Computed values

## tungstenite (WS₂) in P6₃/mmc, no. 194, Mo–Cl defect pair (MoW–ClS), 2H polytype, at the measured lattice, charge +1, atom: Cl with 1 Mo at 2.46 Å, 2 W at 2.46 Å and 7 S at 3.16 to 3.18 Å, part of the defect
HSE06 ΔSCF on r2SCAN geometries results
remark: such values missed their lab check, which had only other elements
core-level Cl 2p binding-energy shift (relative to Cl on S's site at charge +1): -0.11 eV